Calculated properties

HSE06 on r2SCAN geometries gives an O atom (bonded to 1 In, 2 Ga and 1 Zn; 3.53 Å from the defect) at interstitial H (charge -1; as a hydroxyl; nearest metals Zn at 2.5 Å, Ga at 2.7 Å, Ga at 2.8 Å, Zn at 2.8 Å and In at 2.9 Å) in InGaZnO4 (amorphous, quench rate = 3 K/ps) (remark: such values missed their lab check; a learned potential made the glass; metals trap two of the electrons, and in HSE06 such forms are almost never as stable as charge +1) a quadrupole coupling C_Q of ¹⁷O of 3.02 MHz.

r2SCAN with semicore states gives an O atom (bonded to 4 Zn at 1.87 to 2.14 Å) in amorphous oxide with a metal composition of In:Ga:Zn = 1:1:4 (sample 1, generated by quenching, no defect introduced) (remark: such values missed their lab check; a learned potential made the glass; the sign means little, as η is near 1) a quadrupole coupling C_Q of ¹⁷O of -3.25 MHz.